rhombohedral lanthanum iron silicide LaFe₂Si in R-3m, no. 166, (11-20)-oriented surface, 4.0 Å thin film by r2SCAN => net spin moment 1.24 μ_B/atom
NbNi₈ intermetallic, slab model of the (100) surface, slab thickness ca. 11 Å, Miller indices {110} referred to the underlying cubic lattice by r2SCAN => net spin moment 0.37 μ_B/atom
rhombohedral Fe₃Ga₂ intermetallic in R-3m, no. 166, (11-20)-oriented surface, 6.1 Å thin film by PBEsol => net spin moment 1.37 μ_B/atom
tetragonal yttrium manganese iron silicide YMnFeSi₂ in I-4m2, no. 119, (100)-oriented surface, 5.8 Å thin film by r2SCAN => net spin moment 1.00 μ_B/atom
tetragonal iron aluminum silicide Fe₂AlSi in P4/mmm, no. 123, (110)-oriented surface, 15.7 Å thin film by PBEsol => net spin moment 0.25 μ_B/atom
HfTa₂Nb₂ intermetallic, slab model of the (0001) surface, thickness ≈ 10 Å, indices referred to the ordered cell, V substituted for the outermost Ta by HSE06 => net spin moment 0.32 μ_B/atom
FeCo2Ni in P4mm, (110) surface, 7.0 Å film by r2SCAN => net spin moment 1.80 μ_B/atom
orthorhombic nickel silicide Ni₅Si in Pmmn, no. 59, (001)-oriented surface, 9.8 Å thin film by HSE03 (remark: doubtful: the cells may be in different spin or electronic states, so their differences needn't come from the stated change) => net spin moment 0.59 μ_B/atom
monoclinic Co₂Cu₂Ni intermetallic in C2/m, no. 12 by optB88-vdW+SOC => net spin moment 0.73 μ_B/atom
monoclinic Hf₄Mn₂FeCo₅ intermetallic in C2/m, no. 12 by r2SCAN => net spin moment 1.00 μ_B/atom
trigonal CoAuAgSn₂ intermetallic in P3m1, no. 156 by r2SCAN => net spin moment 0.09 μ_B/atom
orthorhombic iron boride Fe₃B₄ in Immm, no. 71, (010)-oriented surface, 7.4 Å thin film by PBEsol => net spin moment 0.51 μ_B/atom
tetragonal Ti₅WMn₄ intermetallic in P4/mmm, no. 123, (110)-oriented surface, 6.3 Å thin film by r2SCAN (remark: doubtful) => net spin moment 0.49 μ_B/atom
orthorhombic lanthanum cobalt oxide LaCoO₃ in Pnma, no. 62, (001)-oriented surface, 10.8 Å thin film by HSE06 => net spin moment 0.40 μ_B/atom
triclinic NiMnBa₂As₂N in P1, no. 1 by HSE06 (remark: doubtful) => net spin moment 0.29 μ_B/atom
hexagonal LaScNi₄ intermetallic in P6/mmm, no. 191 by vdW-DF-cx => net spin moment 0.10 μ_B/atom
MoPd₅ intermetallic, slab model of the (10-10) surface, ~8 Å thick ({11-20} of the parent hexagonal lattice), outermost Pd replaced by Ni by WC => net spin moment 0.04 μ_B/atom
tetragonal yttrium cobalt antimonide YCoSb₂ in P4/nmm, no. 129, (100)-oriented surface, 8.5 Å thin film by PBEsol => net spin moment 0.08 μ_B/atom
WB, (100) film, about 10 Å thick, with Fe for the outermost W by r2SCAN => net spin moment 0.38 μ_B/atom
CoAg2Cu3 in P-3m1, (10-10) surface, 9.2 Å film by PBEsol+SOC => net spin moment 0.28 μ_B/atom
orthorhombic molybdenum indium oxide MoInO₄ in Cmmm, no. 65 by r2SCAN+rVV10 => net spin moment 0.17 μ_B/atom
TaMn2Ge in Fm-3m, (110) surface, 8.3 Å film by HSE06 => net spin moment 1.52 μ_B/atom
tetragonal UPAs in P4/nmm, no. 129 by PBEsol+SOC => net spin moment 0.31 μ_B/atom
trigonal barium ruthenium platinum oxide BaRuPtO₆ in P312, no. 149 by optB88-vdW => net spin moment 0.22 μ_B/atom
monoclinic copper zirconium fluoride CuZrF₆ in C2/m, no. 12, (001)-oriented surface, 4.1 Å thin film by PBEsol => net spin moment 0.12 μ_B/atom
L12 Pt₃Cr, (311)-oriented surface, 7.0 Å thin film by r2SCAN => net spin moment 0.79 μ_B/atom
monoclinic potassium iridium oxide K₂IrO₄ in C2/m, no. 12 by r2SCAN+D3(BJ) => net spin moment 0.14 μ_B/atom
orthorhombic U₂CoPtSn intermetallic in Pmc2₁, no. 26 by PBEsol => net spin moment 0.49 μ_B/atom
B19 AuTi martensite by PBEsol+SOC => net spin moment 0.44 μ_B/atom
tetragonal Co₈Au intermetallic in I4/mmm, no. 139, (001)-oriented surface, 3.5 Å thin film by PBEsol => net spin moment 1.62 μ_B/atom
Co4NiCu2 in R3m, (11-20) surface, 6.1 Å film by r2SCAN => net spin moment 1.18 μ_B/atom
magnesium iron germanide MgFe₆Ge₄, slab model of the (0001) surface, thickness ≈ 13 Å, indices referred to the ordered cell, Pb substituted for the outermost Ge by HSE06 => net spin moment 1.41 μ_B/atom